DFT results

InGaZnO4 (space group P2/m), Si on Ga's site next to Zn on Ga's site, Ga and Zn ordered in rows, charge 0, atom: Zn with 5 O at 1.98 to 2.22 Å, part of the defect
functional: r2SCAN
ground-state Bader charge of Zn: 1.34 e
Zn Bader charge variation ΔQ with respect to the perfect lattice: 0.01 e

Nb (space group Im-3m), Zn on Nb's site at the coherent twin boundary on (112), after sliding sideways from the ideal structure
functional: r2SCAN
zinc Bader net charge at the nearest site to the fault plane: -0.70 e
shortest interatomic distance from Zn at the site adjacent to the fault plane (closest site): 2.815 Å
zinc Bader net charge away from the fault (bulk-like site): -0.72 e
Zn nearest-neighbour distance far from the fault plane: 2.857 Å
relaxation volume far from the fault: -3.8 Å3

wurtzite ZnO (space group P63mc), S on O's site next to interstitial H, charge +1
functional: r2SCAN
net Bader charge of one zinc atom located 1.9 Å from the centre of the defect: 1.13 e
net Bader charge of one oxygen atom located 2.1 Å from the centre of the defect: -1.30 e
net Bader charge of one zinc atom located 2.5 Å from the centre of the defect: 1.28 e
Zn Bader charge (mean of 2 atoms, 2.6 Å from defect centre): 1.20 e
O Bader charge (mean of 4 atoms, 3.0 Å from defect centre): -1.27 e
net Bader charge of one zinc atom located 3.3 Å from the centre of the defect: 1.20 e

TaSi2 (space group P6222), Zn migration by the interstitial mechanism
functional: r2SCAN
net atomic charge of Zn from Bader analysis, lowest-energy state: -1.10 e
magnetic moment of the zinc atom in the minimum-energy configuration: 0.0 μ_B
relaxation volume in the lowest-energy state: 18.6 Å3
shortest Zn–Si interatomic distance in the most stable configuration: 2.18 Å
shortest Zn–Ta interatomic distance in the most stable configuration: 2.67 Å

extra Zn atom in borosilicate glass with four B to 15 Si, charge state 0, ground-state site in each structural model, averaged over models
functional: r2SCAN
remark: the glass is a bond-switching model
Bader charge on the Zn atom: 0.08 e
total spin magnetic moment: 0 μ_B

amorphous Al3O3N with one added Zn atom, q = +2 e, averaged over the simulation cells
functional: r2SCAN
remark: a learned potential made the glass
atoms-in-molecules charge of Zn in the pre-migration state: 1.24 e
net magnetic moment (spin) before the hop: 0 μ_B
nearest-neighbor distance of Zn in the initial state of migration: 1.94 Å
E_strain(IS) of the amorphous host, migration: 1.81 eV

one Zn atom on a free-standing 1H-TaS2 sheet with an O impurity on one S site of the upper surface, adsorbed state for incidence from below
functional: rev-vdW-DF2
Bader charge on the Zn atom: 0.79 e
Hirshfeld spin moment of Zn: 0.00 μ_B
total spin magnetic moment: 0 μ_B
r_min(Zn–S): 2.31 Å
r_min(Zn–Ta): 2.88 Å

hydroxylated (0001) surface of α-Al2O3 with a bridging OH density of 15.3 nm⁻², Zn atom (bonded to 2 C, and to O of the surface) of intact adsorbed ZnEt2, coverage = 0.73/nm2
functional: r²SCAN on r²SCAN+rVV10 geometries
ground-state Bader charge of Zn: 0.88 e
Zn Bader charge (core-hole state, incl. hole charge): 1.42 e
ΔN_Bader of the adsorbate (core-hole state minus ground state, overestimates charge transfer): 0.13

an extra Zn atom in fluorosilicate glass (SiOF) with 7% F, charge 0, mean over cells
functional: r2SCAN
remark: the glass is a bond-switching model
Bader charge of zinc (Zn) at the saddle point of the diffusion hop: 0.14 e
net spin moment at the transition state of migration: 0 μ_B
nearest-neighbor distance of Zn at the transition state of migration: 2.66 Å
strain energy of the amorphous host at the migration saddle point: 0.40 eV

ruthenium metal (space group P6_3/mmc), Zn solute atom at an Ru lattice site, coherent TB on (10-12),
functional: r2SCAN
net Bader charge on Zn at the tighter of the fault-plane sites: 0.27 e
Zn nearest-neighbour distance at the tighter fault-plane site: 2.542 Å
zinc Bader net charge away from the fault (bulk-like site): 0.32 e
Zn nearest-neighbour distance far from the fault plane: 2.664 Å
relaxation volume far from the fault: 0.3 Å3

hafnium mononitride (space group Fm-3m), Zn_i migration
functional: r2SCAN
net Bader charge of the Zn atom in the transition state: 0.44 e
μ(Zn) at the transition state: 0.0 μ_B
saddle-point relaxation volume: 20.9 Å3
shortest Zn–N separation in the transition-state geometry: 1.84 Å
shortest Zn–Hf separation in the transition-state geometry: 2.23 Å

clean Al(111) surface, Zn atom (in C2H5Zn; bonded to C, and to 3 Al of the surface) of reacted ZnEt2 (split into C2H5Zn (on Al) and C2H5 (on Al)), coverage = 0.91/nm2
functional: r²SCAN on r²SCAN+rVV10 geometries
remark: other products may be lower
ground-state Bader charge of Zn: -0.08 e
Zn Bader charge (core-hole state, incl. hole charge): -0.11 e
ΔN_Bader of the adsorbate (core-hole state minus ground state, overestimates charge transfer): 1.09

bare Cu(111), Zn atom (in C2H5Zn; bonded to C, and to 3 Cu of the surface) of reacted ZnEt2 (split into C2H5Zn (on Cu) and C2H5 (on Cu)), coverage 0.67 per nm²
functional: r²SCAN on r²SCAN+rVV10 geometries
remark: other products may be lower
ground-state Bader charge of Zn: 0.50 e
Zn Bader charge (core-hole state, incl. hole charge): 0.76 e
ΔN_Bader of the adsorbate (core-hole state minus ground state, overestimates charge transfer): 0.79

single Zn atom on unsupported graphene with a six-carbon pore, one hexagon in size, whose 6 pore-edge atoms are substituted by N, as adsorbed
functional: r²SCAN+rVV10
Bader charge on the Zn atom: 1.23 e
Hirshfeld spin moment of Zn: 0.00 μ_B
total spin magnetic moment: 0 μ_B
r_min(Zn–N): 1.96 Å

zinc in place of an tantalum atom in amorphous Ta4N5, averaged over sites
functional: r2SCAN
remark: a learned potential made the glass
Bader charge on the Zn atom: 0.88 e
volume enclosed by the zero-flux surfaces around Zn: 11.4 Å3
μ(Zn): 0.0 μ_B
distance between Zn and the closest atom: 1.97 Å

one Zn atom on free-standing monolayer 1H-WSe2 with one W vacancy, where it lands from below
functional: r²SCAN+rVV10
Bader charge on the Zn atom: 0.86 e
Hirshfeld spin moment of Zn: 0.05 μ_B
total spin magnetic moment: 2 μ_B
r_min(Zn–Se): 2.59 Å

titanium trialuminide (space group I4/mmm), Zn substitutional on Al (ZnAl), most favorable crystallographically distinct site
functional: r2SCAN
Bader charge on Zn: -0.95 e
Zn magnetic moment: 0.0 μ_B
V_rel: -1.1 Å3
shortest zinc-aluminum distance: 2.67 Å
shortest zinc-titanium distance: 2.89 Å

Zn on W's site in amorphous W2N, mean over sites
functional: r2SCAN
remark: a learned potential made the glass
Bader charge on the Zn atom: -0.06 e
volume enclosed by the zero-flux surfaces around Zn: 12.7 Å3
μ(Zn): 0.0 μ_B
distance between Zn and the closest atom: 2.47 Å

NiSi(010) (clean surface, Pnma indexing, b = shortest axis), Zn atom (in CH3Zn; bonded to C, and to 2 Si and 2 Ni of the surface) of reacted ZnMe2 (split into CH3Zn (on Ni and Si) and CH3 (on Si)), coverage = 0.89/nm2
functional: r²SCAN on r²SCAN+rVV10 geometries
remark: the thin slab distorts; the surface is metastable, as it has a lower form; other products may be lower
ground-state Bader charge of Zn: 0.47 e
Zn Bader charge (core-hole state, incl. hole charge): 0.76 e
ΔN_Bader of the adsorbate (core-hole state minus ground state, overestimates charge transfer): 0.75

aluminum arsenide (space group F-43m), Zn_Al at the (111) intrinsic stacking fault, q = -1
functional: r2SCAN
zinc Bader net charge at the nearest site to the fault plane: 0.62 e
shortest interatomic distance from Zn at the site adjacent to the fault plane (closest site): 2.458 Å
zinc Bader net charge away from the fault (bulk-like site): 0.61 e
Zn nearest-neighbour distance far from the fault plane: 2.453 Å

one Zn adatom on a free-standing one-layer h-BN sheet with a single B vacancy whose 3 rim atoms are O in place of the host atoms, as adsorbed
functional: r²SCAN+rVV10
Bader charge on the Zn atom: 0.03 e
Hirshfeld spin moment of Zn: 0.00 μ_B
total spin magnetic moment: 0 μ_B
r_min(Zn–O): 3.18 Å

an extra Zn atom in amorphous sp²-bonded BN, charge +1, mean over cells' lowest sites
functional: r2SCAN
remark: the glass is a bond-switching model
Bader charge on the Zn atom: 0.87 e
total spin magnetic moment: 1 μ_B

an extra Zn atom in amorphous SiO2, charge +2, mean over cells' lowest sites
functional: r2SCAN
remark: a learned potential made the glass
Bader charge on the Zn atom: 1.42 e
total spin magnetic moment: 0 μ_B

one zinc atom on an unsupported 1H-MoS2 monolayer with two neighbouring sulfur vacancies on the upper side, adsorbed state for incidence from below
functional: r²SCAN+rVV10
Bader charge on the Zn atom: 0.13 e
Hirshfeld spin moment of Zn: 0.00 μ_B
total spin magnetic moment: 0 μ_B
r_min(Zn–S): 3.14 Å

molybdenum disilicide (space group I4/mmm), vacancy-mediated migration of Zn, replacing silicon, with a silicon-site vacancy as its partner
functional: r2SCAN
net atomic charge of Zn from Bader analysis, lowest-energy state: 0.16 e
magnetic moment of the zinc atom in the minimum-energy configuration: 0.0 μ_B
relaxation volume in the lowest-energy state: 0.4 Å3
shortest Zn–Si interatomic distance in the most stable configuration: 2.52 Å
shortest Zn–Mo interatomic distance in the most stable configuration: 2.64 Å

amorphous TiO2 with one added Zn atom, q = +2 e, averaged over the simulation cells
functional: r2SCAN
remark: a learned potential made the glass
Bader charge of zinc (Zn) at the saddle point of the diffusion hop: 1.30 e
net spin moment at the transition state of migration: 0 μ_B
nearest-neighbor distance of Zn at the transition state of migration: 1.80 Å
strain energy of the amorphous host at the migration saddle point: 2.32 eV

clean (110) surface of NiAl, Zn atom (bonded to 2 C, and to 2 Al of the surface) of intact adsorbed ZnMe2, coverage = 1.08/nm2
functional: r²SCAN on r²SCAN+rVV10 geometries
remark: at best metastable, as a reacted form is lower
ground-state Bader charge of Zn: 0.53 e
Zn Bader charge (core-hole state, incl. hole charge): 0.79 e
ΔN_Bader of the adsorbate (core-hole state minus ground state, overestimates charge transfer): 0.75

amorphous Al2SiO5 with one added Zn atom, charge state 0, ground-state site in each structural model, averaged over models
functional: r2SCAN
remark: a learned potential made the glass
Bader charge on the Zn atom: 0.13 e
total spin magnetic moment: 0 μ_B

extra Zn atom in OSG (SiCOH) with a CH3:Si ratio of 1:3, charge state +2, ground-state site in each structural model, averaged over models
functional: r2SCAN
remark: the glass is a bond-switching model
Bader charge on the Zn atom: 1.41 e
total spin magnetic moment: 0 μ_B

iridium (space group Fm-3m), Zn_Ir at the (111) intrinsic stacking fault
functional: r2SCAN
zinc Bader net charge at the nearest site to the fault plane: 0.70 e
shortest interatomic distance from Zn at the site adjacent to the fault plane (closest site): 2.723 Å
zinc Bader net charge away from the fault (bulk-like site): 0.70 e
Zn nearest-neighbour distance far from the fault plane: 2.716 Å
relaxation volume far from the fault: -0.6 Å3

CuAl2 (space group I4/mcm), Zn on Al's site
functional: r2SCAN
Bader charge on Zn: -0.07 e
Zn magnetic moment: 0.0 μ_B
V_rel: -0.8 Å3
shortest zinc-copper distance: 2.57 Å
shortest zinc-aluminum distance: 2.70 Å

silicon (space group Fd-3m), cleavage fracture on a (111) plane decorated with Zn_Si substitutional defects, Zn at the cleaved surface after relaxation, Zn areal density 1.95 nm⁻², i.e. 1 per 4 in-plane primitive cells, uncharged cell, interlayer spacing 2.36 Å at the cut
functional: r2SCAN
Bader charge on Zn: 0.21 e
shortest zinc-silicon distance: 2.332 Å
vertical position of Zn with respect to the outermost host atom (positive outward): -0.71 Å